Calculations on Sc3Rh2Ga4 [C2/m] with r2SCAN meta-GGA yield an interband contribution to ε_2 at 3 eV of 14 and an interband contribution to ε_2 at 5 eV of 10. With r²SCAN shifted to the HSE06 gap, we obtain for ZnWN2 [P6_3/mmc] a refractive index at 589 nm (E ⊥ c) of 3.88 and a refractive index for 589 nm light polarised parallel to the c-axis of 3.09. Calculations on K3CrF6 [Fm-3m] with r²SCAN+U yield a μ_0M_s of 0.21 T. With r²SCAN+rVV10, we obtain for the 121Sb Mössbauer spectrum of V3InSb5 [P6/mmm] a ⟨δ⟩ relative to InSb of -1.40 mm/s.